Simulation summary

| Crystal | Symmetry | Theory | Remark | Enthalpy of mixing ΔH_mix from the Imm2 end members InGa₂P₂As and AlGa₂P₂As [meV atom⁻¹] |
|---|---|---|---|---|
| AlInGa₄P₄As₂ | Cm, monoclinic | PBE | doubtful: it includes the strain energy of another functional's geometry | 3.625 |